Calculated properties

- amorphous SiO<sub>2</sub> with 4.1 OH per 100 Å² of surface, trichloro(cyclopentadienyl)hafnium adsorbed on a full inhibitor layer of (dimethylamino)trimethylsilane (bound by SiMe3(NMe2) + H* → SiC3H9* + C2H7N; 2.8 per nm²), cell footprint 1.45 nm², gas pressure set to 10 Pa: transition-state theory on HSE06-D3(BJ)//r2SCAN+rVV10 (remark: not checked against measurements; one patch of a glass that a learned potential made; the slab has a lower form; with estimated vibrations) base-10 logarithm of the equilibrium fractional coverage of the intact adsorbate at 250 °C, without reactions -8.4